[DFT-LDA] φ-In2Ag, (100)-plane biaxial strain: +3.6%: density of states within about 0.2 eV of the Fermi level = 0.372 states/eV per atom
[revPBE] AgW3 (Cmmm, #65), under an applied pressure of 1.5 GPa: density of states within about 0.2 eV of the Fermi level = 0.603 states/eV per atom, mean Fermi velocity = 5.430 10⁵ m/s
[DFT-LDA] Sn3Sb2 (Pn-3m, #224) (remark: doubtful: the k-mesh, or the interpolation on it, may be too coarse): density of states within about 0.2 eV of the Fermi level = 0.293 states/eV per atom
[r2SCAN meta-GGA] InVCSn (P3m1), at 1.5 GPa: density of states within about 0.2 eV of the Fermi level = 0.513 states/eV per atom, mean Fermi velocity = 4.082 10⁵ m/s, spin polarisation near the Fermi level = 31.57 %, largest spin moment on one atom = 1.655 μB
[DFT (PBE)] CoPdCu (P-3m1), -1.5% biaxial strain in the (0001) plane: density of states within about 0.2 eV of the Fermi level = 0.900 states/eV per atom, spin polarisation near the Fermi level = -59.80 %, largest spin moment on one atom = 1.714 μB
[DFT (PBE)] FeAu4 (R-3m): density of states within about 0.2 eV of the Fermi level = 0.599 states/eV per atom, spin polarisation near the Fermi level = -50.88 %, largest spin moment on one atom = 2.998 μB
[DFT (PBE)] NbSi2CGe2 (P3m1, #156): density of states within about 0.2 eV of the Fermi level = 0.394 states/eV per atom
[DFT-LDA] ReMoS4 (P-6m2, #187): density of states within about 0.2 eV of the Fermi level = 0.557 states/eV per atom
[DFT (PBEsol)] CsCl-type CuY, under an applied pressure of 4 GPa: density of states within about 0.2 eV of the Fermi level = 0.569 states/eV per atom, mean Fermi velocity = 5.967 10⁵ m/s, Drude plasma energy (mean over directions) = 5.390 eV, resistivity times mean free path, ρλ (mean over directions) = 10.73 10⁻¹⁶ Ω m²
[DFT (PBEsol)] GeSSe, sheet: density of states within about 0.2 eV of the Fermi level = 0.162 states/eV per atom
[DFT (PBEsol)] Ni2P (P-62m): density of states within about 0.2 eV of the Fermi level = 0.639 states/eV per atom
[r2SCAN meta-GGA] MnFeSn (P63/mmc): density of states within about 0.2 eV of the Fermi level = 1.078 states/eV per atom, spin polarisation near the Fermi level = -75.21 %, largest spin moment on one atom = 3.499 μB